in-plane Ag diffusion at the Rh(111)/TiN(111) coincidence interface (Ti-terminated TiN), coincidence-site match of 16:13 surface cells, θ = 13.9°, TiN strain -0.4%, -0.4% by RPBE (remark: the same calculation in r2SCAN missed its lab check; an idealized interface; metastable, as the host can rebuild around the defect) → migration barrier of the pair of substitutional Ag and a vacancy on Rh sites (along [-101]) 1.69 eV, migration barrier of the pair of substitutional Ag and a vacancy on Rh sites (along [1-21]) 1.69 eV